Simulation summary

formula & method & remark & Seebeck coefficient S at room temperature [uV/K] \\
\hline
a-Ti–Mo–Pd (59 at.% Ti, 27 at.% Mo and 14 at.% Pd) & r2SCAN & a learned potential made the glass; not converged & 1.2 \\
a-Zr–W–Cu–Si (65 at.% Zr, 14 at.% W, 12 at.% Cu and 9 at.% Si) & r2SCAN & a learned potential made the glass; not converged & 1.4 \\
a-Ni–Nb–Mo (60 at.% Ni, 31 at.% Nb and 9 at.% Mo) & r2SCAN & a learned potential made the glass; not converged & 1.9 \\
a-Ni–Nb (57.5 at.% Ni and 42.5 at.% Nb) & r2SCAN & a learned potential made the glass; not converged & 2.3 \\
a-Ti–Ta–B (45 at.% Ti, 23 at.% Ta and 32 at.% B) & r2SCAN & a learned potential made the glass; not converged & -1.9 \\
a-Ti–Ca–W (70 at.% Ti, 24 at.% Ca and 6 at.% W) & r2SCAN & a learned potential made the glass; the alloy has partly unmixed; not converged & 1.9 \\
a-NiNb (atomic ratio Ni:Nb = 60:40) & r2SCAN & a learned potential made the glass; not converged & -0.4 \\
amorphous Ni50W38B12 & r2SCAN & a learned potential made the glass; not converged & 2.9 \\
a-W–Hf–Ni–Si (75 at.% W, 11 at.% Hf, 8 at.% Ni and 6 at.% Si) & r2SCAN & a learned potential made the glass; some cells are partly ordered; not converged & 0.9 \\
amorphous Ni67Ir22Ta11 & r2SCAN & a learned potential made the glass; some cells are partly ordered; not converged & 2.8 \\
a-MoW (atomic ratio Mo:W = 60:40) & r2SCAN & a learned potential made the glass; some cells are partly ordered; not converged & 2.2 \\
a-Ti–Al–C (40 at.% Ti, 35 at.% Al and 25 at.% C) & r2SCAN & a learned potential made the glass; not converged & 2.2 \\